{"formula": "K5CoO2Te", "sg": "P4/mmm", "xc": "DFT-HSE06", "calculated minimum direct band gap [eV]": 2.23, "calculated band gap with SOC [eV]": 2.20}
{"formula": "Cs₃La₃HfS₈", "sg": "R3̄m", "xc": "DFT-HSE06", "calculated minimum direct band gap [eV]": 2.95, "calculated band gap with SOC [eV]": 2.90, "calculated lowest direct energy gap with spin–orbit effects [eV]": 2.90}